Simulation summary

Crystal, Symmetry, Functional, Bulk modulus [GPa]
Cs3RbAu2HCl, #6, PET-OMat-S (machine-learned potential), 9
Ti3Ru intermetallic, #63, MACE-MPA-0 (machine-learned potential), 150